Simulation summary

Calculations on MgIrPt2 (Cmmm) with r²SCAN yield an interband ε2 at 0.5 eV of 85, an interband ε2 at 0.75 eV of 39, an interband ε2 at 1 eV of 30, an interband ε2 at 1.25 eV of 27, an interband ε2 at 1.5 eV of 25 and an interband ε2 at 2 eV of 23.
With r²SCAN+U, we obtain for MgCr3(SO4)3(SeO4)3 (P1) a net magnetization of 0.2 μB per atom.
With r²SCAN, we obtain for Ag2In2Ga (C2/m) a number of electrons in occupied 4s states per Ga atom of 1.3, a gallium 4s band centre (filled states only, Fermi level at zero) of -6.22 eV, a number of electrons in occupied 4p states per Ga atom of 2.2 and a gallium 4p band centre (filled states only, Fermi level at zero) of -3.73 eV.
With r²SCAN+U, we obtain for Ni3(O2)4 (R-3) a C11 of 231 GPa, a C12 of 85.2 GPa, a C13 of 72.1 GPa, a C33 of 195 GPa, a C44 of 85.8 GPa and a C14 of 20.5 GPa.